* bare monoclinic HfO2(001), surface Hf atom (bonded to 5 O, and to O and C of the adsorbate; 0.8 Å below the adsorbate-free surface's top heavy atom) beside intact adsorbed CO2, coverage 0.95 per nm²: r²SCAN ΔSCF on r²SCAN+rVV10 geometries (remark: its lab check passed, but had no case like this; the surface is metastable, as it has a lower form; its calibration, in a metal, may not carry over; less sure for a transition metal in a compound) EB(Hf 4f7/2) (adsorbate-free surface E_vac = 0, calibrated to one experimental line) 22.46 eV